{"formula": "As2Ca(010) surface", "sg": "Pnma, No. 62", "case": "thickness t = 9.4 Å", "xc": "hybrid DFT (HSE06)", "calculated E_gap [eV]": 1.4}